DFT results

an isolated pair of neutral Li and Hf atoms, lowest electronic state found, head-on collision, by centre-of-mass energy | scalar-relativistic ωB97M-V (remark: not checked against measurements; lacks spin-orbit coupling, which matters here) | distance of closest approach (at 1 eV): 1.933 Å | distance of closest approach (at 3 eV): 1.618 Å | distance of closest approach (at 10 eV): 1.275 Å | distance of closest approach (at 30 eV): 1.013 Å | distance of closest approach (at 100 eV): 0.742 Å